DFT results

CaInSnH (P3m1, trigonal) | PET-MAD-S 1.6 (machine-learned potential) | shear modulus (Hill average): 17.98 GPa | Young's modulus (Hill average): 46.75 GPa | elastic constant C11: 80.62 GPa | elastic constant C12: 40.42 GPa | elastic constant C13: 26.74 GPa | elastic constant C33: 37.55 GPa
Ca4SOF4 (C2/m) | SevenNet-0 (machine-learned potential) | shear modulus (Hill average): 33.50 GPa | Young's modulus (Hill average): 86.92 GPa | Poisson's ratio (Hill average): 0.297 | longitudinal speed of sound in a polycrystal: 6.265 km/s | transverse speed of sound in a polycrystal: 3.364 km/s | elastic Debye temperature: 444.3 K
Mg3Ni2Pd4Sb3 (Imm2, orthorhombic) | MACE-MPA-0 (machine-learned potential) | shear modulus (Hill average): 27.09 GPa | Young's modulus (Hill average): 74.91 GPa | highest zone-centre vibration of the computed cell: 238.8 cm⁻¹ | energy of mixing from MgPd2Sb and MgNi2Sb in the Fm-3m structure: 19.09 meV/atom | Poisson's ratio (Hill average): 0.382 | longitudinal speed of sound in a polycrystal: 4.166 km/s
TaCr7 (I4/mmm, tetragonal) | PET-OMat-S (machine-learned potential) | shear modulus (Hill average): 97.69 GPa | Young's modulus (Hill average): 254.1 GPa | elastic constant C11: 333.7 GPa | elastic constant C12: 180.3 GPa | elastic constant C13: 125.7 GPa | elastic constant C33: 382.2 GPa